* Rh(111) (clean surface), N atom (bonded to 3 Rh of the surface) of reacted NF3 (split into N (on Rh) and 3 × F (on Rh)), coverage 1.01 per nm²: r²SCAN ΔSCF on r²SCAN+rVV10 geometries (remark: not checked against measurements; other products may be lower) work-function-corrected N 1s binding energy shift vs. N with 3 bonded F neighbours in NF3 vapour (Φ of the adsorbate-free surface added) -11.74 eV, initial-state N 1s CLS vs N bonded to 3 F in NF3(g), after adding Φ of the adsorbate-free surface -5.83 eV, core-hole relaxation component of the nitrogen 1s binding energy shift relative to N bonded to 3 F in an isolated NF3 molecule, vacuum-aligned by adding the work function of the adsorbate-free slab -5.91 eV
* pristine RuAl (110) facet, N atom (bonded to H and 2 C, and to Ru of the surface) of intact adsorbed HNMe2, coverage 1.00 per nm²: r²SCAN ΔSCF on r²SCAN+rVV10 geometries (remark: not checked against measurements) core-level N 1s binding-energy shift (relative to N bonded to H and 2 C in gaseous HNMe2, after adding the adsorbate-free surface's work function) -0.06 eV, initial-state part of the N 1s shift (relative to N bonded to H and 2 C in gaseous HNMe2, after adding the adsorbate-free surface's work function) 2.77 eV, final-state (screening) part of the N 1s shift (relative to N bonded to H and 2 C in gaseous HNMe2, after adding the adsorbate-free surface's work function) -2.83 eV
* Ru(0001) (clean surface), N atom (in C2H6N; bonded to 2 C, and to Ru of the surface) of reacted W(NtBu)2(NMe2)2 (split into C10H24N3W (on Ru) and C2H6N (on Ru)), coverage 0.63 per nm²: RPBE ΔSCF on r²SCAN+rVV10 geometries (remark: not checked against measurements; other products may be lower) core-level N 1s binding-energy shift (relative to N bonded to 2 C and W in gaseous W(NtBu)2(NMe2)2, after adding the adsorbate-free surface's work function) -0.93 eV
* hydroxylated m-HfO2(-111) slab with 2.3 singly coordinated and 2.3 bridge-bonded OH groups per nm² of surface, N atom (bonded to H and 2 C; donating an H bond to O) of intact adsorbed pyrrole, coverage 0.76 per nm²: r²SCAN ΔSCF on r²SCAN+rVV10 geometries (remark: not checked against measurements) core-level N 1s binding-energy shift (relative to N bonded to H and 2 C in gaseous pyrrole) -1.05 eV, initial-state part of the N 1s shift (relative to N bonded to H and 2 C in gaseous pyrrole) 0.44 eV, final-state (screening) part of the N 1s shift (relative to N bonded to H and 2 C in gaseous pyrrole) -1.49 eV
* amorphous SiO2 with 4.1 OH per nm², N atom (in C2H6NSi; bonded to 2 C and Si; accepting an H bond from O) of the adsorbed product of the step O-SiH(NMe2)2* → O-SiH(NMeCH2)* + HNMe2 (earlier: SiH(NMe2)3 binds at O-H and loses NMe2 as HNMe2), coverage 0.69 per nm²: PBEsol ΔSCF on r²SCAN+rVV10 geometries (remark: not checked against measurements; one small patch, and a learned potential made the glass; the surface is metastable, as it has a lower form; the product may have lower forms) N 1s BE shift relative to N coordinated to 2 C and one Si in tris(dimethylamino)silane (TDMAS) vapor 0.84 eV
* β-Si3N4(0001) surface with 6.0 NH2 and 6.0 NH groups per nm², N atom (in NH; bonded to H, and to N and Si of the surface) of reacted NH (turned into H3N2 (with NH2 from the slab, on Si)), coverage 0.67 per nm²: HSE06 ΔSCF on r²SCAN+rVV10 geometries (remark: not checked against measurements; other products may be lower) nitrogen 1s core-electron binding energy shift (ΔCEBE) from N bonded to 3 H in gaseous NH3 -2.79 eV
* metal-insulator-metal stack (amorphous HfO2, TiN(001) electrodes, O excess of 5.2 atoms/nm²), N atom (bonded to 5 Ti at 2.04 to 2.15 Å; 3.5 Å from the defect's centre; in the electrode's outer plane) at Si on Hf's site (3.1 Å into the amorphous HfO2 from the electrode's outer plane) in a stack: LAK ΔSCF on r²SCAN geometries (remark: atoms' shifts narrowly missed their lab check; one small model of the interface; the stack has a lower, rebuilt form) N 1s chemical shift relative to the same atom in the absence of the defect -0.18 eV
* Si3N4/Al0.25Ga0.75N (polar faces), N atom (bonded to 1 Si at 1.94 Å and 3 Ga at 1.97 to 2.13 Å; 1.9 Å from the defect's centre; 0.6 Å into the Al0.25Ga0.75N from the interface at the N face (000-1) of Al0.25Ga0.75N) at a Si dangling bond (backed by three N) (charge +1; 0.6 Å into the amorphous Si3N4 from the interface at the N face (000-1) of Al0.25Ga0.75N) in a stack: r²SCAN ΔSCF on HSE06 geometries (remark: atoms' shifts narrowly missed their lab check; one small model of the interface) N 1s core-level shift relative to the mean binding energy inside defect-free Al0.25Ga0.75N 1.02 eV
* bare MgO(100), N atom (in C2H6N; bonded to 2 C, and to Mg of the surface) of the adsorbed product of the step SiMe3(NMe2) → SiMe3* + NMe2*, coverage 0.71 per nm²: HSE06 ΔSCF on r²SCAN+rVV10 geometries (remark: not checked against measurements; the product may have lower forms) E_B(N 1s) − E_B(N 1s of N bonded to 2 C and one Si in SiMe3(NMe2) gas) -3.37 eV
* w-aluminum nitride, native N interstitial, charge -3, atom: N with 5 Al at 1.78 to 2.03 Å, part of the defect: r²SCAN ΔSCF (remark: such values missed their lab check) N 1s binding energy shift with respect to the pristine bulk -3.75 eV, initial-state contribution to the N 1s core-level shift relative to the perfect crystal -3.62 eV, final-state contribution to the N 1s core-level shift relative to the perfect crystal -0.13 eV
* layer of SiO2 on top of Si3N4, N atom (bonded to 4 Si at 1.79 to 2.03 Å; 4.6 Å from the defect's centre; 3.0 Å into the amorphous Si3N4 from the interface) at an O vacancy (charge +2; 0.4 Å into the amorphous Si3N4 from the interface) in a stack: HSE06 ΔSCF (remark: atoms' shifts narrowly missed their lab check; one small model of the interface) N 1s binding energy shift relative to the average inside the defect-free amorphous Si3N4 2.24 eV
* zinc-blende gallium arsenide, N at the As position paired with Si at the As position, charge -1, atom: N with 4 Ga at 2.05 to 2.10 Å, part of the defect: PBEsol ΔSCF on r²SCAN geometries (remark: such values missed their lab check; one k-point can split like atoms by about 0.3 eV; less sure, as charge may have moved towards the hole) N 1s BE shift referenced to the nitrogen-on-arsenic defect with charge 0 -0.26 eV
* W(110) (clean surface), N atom (in C6H18N3Ti; bonded to 2 C and Ti, and to W of the surface; one of 2 alike) of the adsorbed product of the step Ti(NMe2)4 → Ti(NMe2)3* + NMe2*, coverage 0.88 per nm²: r²SCAN ΔSCF on r²SCAN+rVV10 geometries (remark: not checked against measurements; the product may have lower forms) ΔE_B(N 1s) vs. gas-phase Ti[N(CH3)2]4 (N bonded to 2 C and Ti) after adding Φ of the adsorbate-free surface to the Fermi-referenced E_B 0.50 eV, initial-state part of the N 1s shift (relative to N bonded to 2 C and Ti in gaseous Ti(NMe2)4, after adding the adsorbate-free surface's work function) 2.54 eV, final-state (screening) part of the N 1s shift (relative to N bonded to 2 C and Ti in gaseous Ti(NMe2)4, after adding the adsorbate-free surface's work function) -2.04 eV
* c-boron nitride, C at the B position paired with a B vacancy, charge -2, atom: N with 3 B at 1.46 Å, 1.7 Å from the defect: r²SCAN ΔSCF (remark: such values missed their lab check) N 1s binding energy shift with respect to the pristine bulk -3.71 eV, initial-state contribution to the N 1s core-level shift relative to the perfect crystal -3.92 eV, final-state contribution to the N 1s core-level shift relative to the perfect crystal 0.21 eV
* SiO2/Al0.25Ga0.75N (polar faces), N atom (bonded to 1 H at 1.02 Å and 3 Ga at 1.93 Å; 0.9 Å into the Al0.25Ga0.75N from the interface at the N face (000-1) of Al0.25Ga0.75N) in a stack: PBEsol ΔSCF on HSE06 geometries (remark: atoms' shifts narrowly missed their lab check; one small model of the interface) N 1s CLS vs. mean BE inside Al0.25Ga0.75N 0.72 eV, nitrogen 1s binding energy shift excluding final-state effects, measured from the average line inside the Al0.25Ga0.75N 0.21 eV, ΔBE(N 1s) from final-state screening (vs. Al0.25Ga0.75N interior average) 0.51 eV
* adsorbate-free CoSi2(111) cut to expose an intact Si-Co-Si sandwich layer, N atom (bonded to 2 C and Sn, and to Si of the surface; N-C 1.46 to 1.47 Å, N-Sn 2.46 Å, N-surface Si 1.86 Å; one of 2 alike) of intact adsorbed Sn(NMe2)4, coverage 0.91 per nm²: RPBE ΔSCF on r²SCAN+rVV10 geometries (remark: not checked against measurements; partly dissociated, with a bond stretched by over 18%; at best metastable, as a reacted form is lower) N 1s core-electron binding energy shift (ΔCEBE) relative to N attached to 2 C and one Sn in gaseous TDMASn, corrected by adding the work function of the surface without adsorbates 0.27 eV
* wurtzite gallium nitride (P63mc), B at the Ga position paired with Mg at the Ga position, charge -1, atom: N with 1 B at 1.59 Å, 2 Ga at 1.96 to 1.97 Å and 1 Mg at 2.09 Å, 1.6 Å from the defect: PBEsol ΔSCF on r²SCAN geometries (remark: such values missed their lab check) N 1s binding energy shift with respect to the pristine bulk -0.76 eV
* Si4O5N2 layer on the (001) surface of silicon, N atom (bonded to 3 Si at 1.70 to 1.73 Å; 6.1 Å from the defect's centre; 1.9 Å into the amorphous Si4O5N2 from the interface) at a Si vacancy (charge -1; spin moment 1 μB; 1.8 Å into the Si from the interface) in a stack: HSE06 ΔSCF (remark: atoms' shifts narrowly missed their lab check; one small model of the interface; the mean of any spin-split line) N 1s chemical shift relative to the same atom in the absence of the defect -0.18 eV
* Mo(110) (clean surface), N atom (in C8H24N4Ta; bonded to 2 C and Ta) of the adsorbed product of the step Ta(NMe2)5 → Ta(NMe2)4* + NMe2*, coverage 0.89 per nm²: RPBE ΔSCF on r²SCAN+rVV10 geometries (remark: not checked against measurements; the product may have lower forms; the hole is probably overscreened in this small cell; a charge-transfer final state, so the main line may lie higher) N 1s XPS chemical shift vs. the mean for inequivalent N atoms bonded to 2 C and Ta in gas-phase Ta[N(CH3)2]5 (adsorbate-free surface work function added) 0.23 eV
* hydroxyl-covered hexagonal La2O3(0001) bearing 10.0 OH groups per square nanometer, N atom (in C6H18HfN3; bonded to 2 C and Hf; accepting an H bond from O; one of 3 alike) of the adsorbed product of the step O-H* + Hf(NMe2)4 → O-Hf(NMe2)3* + HNMe2, coverage 0.83 per nm²: r²SCAN ΔSCF on r²SCAN+rVV10 geometries (remark: not checked against measurements; one of several forms of this termination; the surface is metastable, as it has a lower form; the product may have lower forms; a little less sure, as it converged slowly) ΔE_B(N 1s) vs. N bonded to 2 C and 1 Hf in Hf(NMe2)4(g) -1.99 eV, screening contribution ΔE_scr to the N 1s XPS shift from N with 2 C and one Hf as nearest neighbours in Hf(NMe2)4 vapour -0.86 eV
* TiN(111), with a full layer of O in the places of the next N, and H on one O in three, N atom (in C6H19N2Si, which has no bond to the surface; bonded to 2 C and Si) of reacted SiMe2(NMe2)2 (turned into C6H19N2Si (with H from the slab, with no bond to the surface)), coverage 1.08 per nm²: PBEsol ΔSCF on r²SCAN+rVV10 geometries (remark: not checked against measurements; an idealized termination; other products may be lower; the hole is probably overscreened in this small cell; a charge-transfer final state, so the main line may lie higher) work-function-corrected N 1s BE shift (adsorbate-free surface Φ added) relative to N bonded to 2 C and Si in gas-phase Me2Si(NMe2)2 0.50 eV
* Si3N4 on GaN(1-100), mean line of the regular N atoms inside the amorphous Si3N4 in a stack: PBEsol ΔSCF on HSE06 geometries (remark: one small model of the interface; includes this model's interface dipole) N 1s CLS vs. mean BE inside GaN -0.33 eV
* bare, unpassivated NiSi(010) (space group No. 62, Pnma setting, b shortest), N atom (bonded to 3 C and Al) of intact adsorbed AlH3(NMe3), coverage 0.89 per nm²: PBEsol ΔSCF on r²SCAN+rVV10 geometries (remark: not checked against measurements; the thin slab distorts; the surface is metastable, as it has a lower form; at best metastable, as a reacted form is lower; the hole is probably overscreened in this small cell) core-level N 1s binding-energy shift (relative to N bonded to 3 C and Al in gaseous AlH3(NMe3), after adding the adsorbate-free surface's work function) 0.15 eV
* amorphous Al2O3 with 7.2 OH per nm², N atom (bonded to 2 N) of intact adsorbed benzotriazole, coverage 0.90 per nm²: HSE06 ΔSCF on r²SCAN+rVV10 geometries (remark: not checked against measurements; one small patch, and a learned potential made the glass; the surface is metastable, as it has a lower form) core-level N 1s binding-energy shift (relative to N bonded to 2 N in gaseous benzotriazole) 0.01 eV